First-principles data

B2 W<sub>0.5</sub>Mo<sub>0.5</sub>; PBE+SOC; theoretical band gap: 0.0 eV
TaNb4P5 [R-3m]; GGA-PBE; theoretical band gap: 0.0 eV
4H-SnSe<sub>2</sub>; r²SCAN; theoretical band gap: 0.8 eV [measured: SnSe2 (P-3m1): band gap 1.0 eV]
Heusler MoCo<sub>2</sub>Si; r²SCAN; theoretical band gap: 0.0 eV